{"compound": "tetragonal BLa32Te23 (1 1 2) surface", "space_group": "I-4, No. 82", "method": "r2SCAN+rVV10", "surface energy [J/m2]": 0.91}
{"compound": "triclinic LaO32Rb31SrTi7 (1 1 0) surface", "space_group": "P1, No. 1", "method": "DFT-r2SCAN", "remark": "may be polar", "surface energy [J/m2]": 0.41}
{"compound": "Cu2GaAlS4", "space_group": "I-4", "system": "(102) surface", "method": "DFT-r2SCAN", "surface energy [J/m2]": 0.67}
{"compound": "hexagonal BGe3Hf5 (10-10) surface", "space_group": "P63/mcm, No. 193", "method": "DFT-PBEsol", "surface energy [J/m2]": 1.85}